Simulation summary

- TiTaSi4 in Pm: DFT (r2SCAN) (remark: doubtful: it includes the strain energy of another functional's geometry) energy relative to the P21/m order with 67% unlike pairs 1.454 meV/atom